First-principles data

amorphous multicomponent oxide with In, Ga and Zn cations in a mole ratio of 3:2:1, Ga atom (bonded to 4 O; 3.82 Å from the defect) at interstitial H (charge -1; as a hydroxyl; nearest metals Zn at 2.3 Å, In at 2.5 Å, Ga at 2.6 Å, In at 2.8 Å and In at 3.4 Å) by HSE06 on r²SCAN geometries (remark: such values missed their lab check; a learned potential made the glass; it may ionize in a larger cell; metals trap two of the electrons, and in HSE06 such forms are almost never as stable as charge +1) -> quadrupole interaction constant C_Q of the ⁷¹Ga nucleus 30.1 MHz
amorphous InGaZnO4 (cooled at 3 K/ps), Ga atom (bonded to 4 O at 1.83 to 1.86 Å), defect-free, quenched sample 1 by DFT-r2SCAN (remark: such values missed their lab check; a learned potential made the glass) -> quadrupole interaction constant C_Q of the ⁷¹Ga nucleus -17.1 MHz, electric field gradient asymmetry parameter 0.24
amorphous In-Ga-O with In:Ga = 1:5, Ga atom (bonded to 4 O at 1.80 to 1.91 Å), melt-quench model no. 2, without defects by DFT-r2SCAN (remark: such values missed their lab check; a learned potential made the glass) -> quadrupole interaction constant C_Q of the ⁷¹Ga nucleus 16.0 MHz, electric field gradient asymmetry parameter 0.39
amorphous multicomponent oxide with In, Ga and Zn cations in a mole ratio of 3:1:2, Ga atom (bonded to 4 O; 2.79 Å from the defect) at an O vacancy holding two H (charge 0; as two H on metals; the missing O was bonded to 2 In, 1 Ga and 1 Zn; nearest metals In at 2.1 Å, In at 2.1 Å, Ga at 2.3 Å, Zn at 2.8 Å and Ga at 3.3 Å) by DFT-r2SCAN (remark: such values missed their lab check; a learned potential made the glass; includes a lasting rearrangement of the glass) -> quadrupole interaction constant C_Q of the ⁷¹Ga nucleus -19.2 MHz, electric field gradient asymmetry parameter 0.71
amorphous Ga2O3, Ga atom (bonded to 6 O at 1.90 to 2.20 Å), defect-free, quenched sample 4 by HSE06 on r²SCAN geometries (remark: such values missed their lab check; a learned potential made the glass) -> quadrupole interaction constant C_Q of the ⁷¹Ga nucleus -18.9 MHz
amorphous Ga-Zn-O with Ga:Zn = 1:2, Ga atom (bonded to 4 O; 3.35 Å from the defect) at interstitial H (charge +1; as a hydroxyl; nearest metals Zn at 2.5 Å, Zn at 2.5 Å, Zn at 2.7 Å, Zn at 2.9 Å and Zn at 3.2 Å) by DFT-r2SCAN (remark: such values missed their lab check; a learned potential made the glass; includes a lasting rearrangement of the glass) -> quadrupole interaction constant C_Q of the ⁷¹Ga nucleus -5.3 MHz, electric field gradient asymmetry parameter 0.28
amorphous multicomponent oxide with In, Ga and Zn cations in a mole ratio of 1:2:1, Ga atom (bonded to 4 O; 2.65 Å from the defect) at interstitial H (charge +1; as a hydroxyl; nearest metals Ga at 2.4 Å, Ga at 2.4 Å, Zn at 2.4 Å, Ga at 2.7 Å and Zn at 2.8 Å) by HSE06 on r²SCAN geometries (remark: such values missed their lab check; a learned potential made the glass) -> quadrupole interaction constant C_Q of the ⁷¹Ga nucleus 16.8 MHz
amorphous In-Ga oxide (In:Ga = 3:1), Ga atom (bonded to 4 O; 3.52 Å from the defect) at an O vacancy holding one H (charge +1; as H on metal; the missing O was bonded to 1 In and 2 Ga; nearest metals Ga at 1.7 Å, In at 2.2 Å, Ga at 2.4 Å, Ga at 2.7 Å and Ga at 3.5 Å) by HSE06 on r²SCAN geometries (remark: such values missed their lab check; a learned potential made the glass) -> quadrupole interaction constant C_Q of the ⁷¹Ga nucleus -14.6 MHz
amorphous multicomponent oxide with In, Ga and Zn cations in a mole ratio of 2:1:1, Ga atom (bonded to 4 O; 2.73 Å from the defect) at interstitial H (charge +1; as a hydroxyl; nearest metals Ga at 2.3 Å, Zn at 2.5 Å, In at 2.7 Å, Ga at 2.7 Å and Zn at 2.8 Å) by HSE06 on r²SCAN geometries (remark: such values missed their lab check; a learned potential made the glass) -> quadrupole interaction constant C_Q of the ⁷¹Ga nucleus 17.4 MHz
amorphous In-Ga-O with In:Ga = 1:2, Ga atom (bonded to 6 O; 3.62 Å from the defect) at an O vacancy holding two H (charge +2; as one H on metal and a hydroxyl; the missing O was bonded to 4 Ga; nearest metals Ga at 1.8 Å, Ga at 2.0 Å, Ga at 2.2 Å, Ga at 2.2 Å and Ga at 3.3 Å) by LAK on r²SCAN geometries (remark: such values missed their lab check; a learned potential made the glass) -> quadrupole interaction constant C_Q of the ⁷¹Ga nucleus -27.7 MHz
amorphous In-Ga-O with In:Ga = 2:1, Ga atom (bonded to 4 O; 3.25 Å from the defect) at interstitial H (charge -1; as H on metal; nearest metals In at 1.9 Å, In at 2.0 Å, In at 2.4 Å, Ga at 2.7 Å and Ga at 3.2 Å) by LAK on r²SCAN geometries (remark: such values missed their lab check; a learned potential made the glass; usually not the lowest form at this charge; the sign means little, as η is near 1) -> quadrupole interaction constant C_Q of the ⁷¹Ga nucleus 8.9 MHz
amorphous In-Ga-O with In:Ga = 1:1, Ga atom (bonded to 5 O at 1.83 to 2.18 Å), melt-quench model no. 3, without defects by LAK on r²SCAN geometries (remark: such values missed their lab check; a learned potential made the glass) -> quadrupole interaction constant C_Q of the ⁷¹Ga nucleus 15.9 MHz
amorphous Ga-Zn-O with Ga:Zn = 5:1, Ga atom (bonded to 4 O; 3.77 Å from the defect) at interstitial H (charge +1; as a hydroxyl; nearest metals Zn at 2.4 Å, Ga at 2.6 Å, Ga at 2.6 Å, Zn at 2.8 Å and Zn at 2.8 Å) by DFT-r2SCAN (remark: such values missed their lab check; a learned potential made the glass) -> quadrupole interaction constant C_Q of the ⁷¹Ga nucleus 26.0 MHz, electric field gradient asymmetry parameter 0.44
amorphous multicomponent oxide with In, Ga and Zn cations in a mole ratio of 1:3:6, Ga atom (neighbours O at 1.85, 1.92 and 1.92 Å; H at 1.56 Å; nearest metal Zn at 2.82 Å; 1.56 Å from the defect) at an O vacancy holding one H (charge -1; as H on metal; the missing O was bonded to 1 Ga and 3 Zn; nearest metals Ga at 1.7 Å, Zn at 2.0 Å, Zn at 2.7 Å, Zn at 3.1 Å and Zn at 3.2 Å) by HSE06 on r²SCAN geometries (remark: such values missed their lab check; a learned potential made the glass; it may ionize in a larger cell; metals trap two of the electrons, and in HSE06 such forms are almost never as stable as charge +1) -> quadrupole interaction constant C_Q of the ⁷¹Ga nucleus -20.2 MHz, electric field gradient asymmetry parameter 0.20
amorphous multicomponent oxide with In, Ga and Zn cations in a mole ratio of 1:3:2, Ga atom (bonded to 4 O at 1.85 to 1.88 Å) (the lower in coupling of 2 such), melt-quench model no. 7, without defects by LAK on r²SCAN geometries (remark: such values missed their lab check; a learned potential made the glass) -> quadrupole interaction constant C_Q of the ⁷¹Ga nucleus -14.7 MHz
amorphous In-Ga-Zn oxide (In:Ga:Zn = 2:3:1), Ga atom (bonded to 4 O at 1.83 to 1.93 Å), defect-free, quenched sample 1 by DFT-r2SCAN (remark: such values missed their lab check; a learned potential made the glass) -> quadrupole interaction constant C_Q of the ⁷¹Ga nucleus 19.2 MHz, electric field gradient asymmetry parameter 0.17
amorphous multicomponent oxide with In, Ga and Zn cations in a mole ratio of 1:4:1, Ga atom (neighbours O at 1.83, 1.85 and 1.86 Å; H at 1.70 Å; nearest metal Ga at 2.99 Å; 1.7 Å from the defect) at an O vacancy holding one H (charge +1; as H on metal; the missing O was bonded to 1 In and 2 Ga; nearest metals Ga at 1.7 Å, Ga at 1.9 Å, In at 2.2 Å, Ga at 3.4 Å and In at 3.4 Å) by LAK on r²SCAN geometries (remark: such values missed their lab check; a learned potential made the glass) -> quadrupole interaction constant C_Q of the ⁷¹Ga nucleus -25.8 MHz, electric field gradient asymmetry parameter 0.69
amorphous multicomponent oxide with In, Ga and Zn cations in a mole ratio of 3:1:1, Ga atom (bonded to 4 O; 3.78 Å from the defect) at interstitial H (charge -1; as a hydroxyl; nearest metals Ga at 2.5 Å, In at 2.7 Å, In at 3.0 Å, In at 3.0 Å and In at 3.3 Å) by DFT-r2SCAN (remark: such values missed their lab check; a learned potential made the glass; it may ionize in a larger cell; metals trap two of the electrons, and in HSE06 such forms are almost never as stable as charge +1; includes a lasting rearrangement of the glass; the sign means little, as η is near 1) -> quadrupole interaction constant C_Q of the ⁷¹Ga nucleus -23.6 MHz, electric field gradient asymmetry parameter 0.94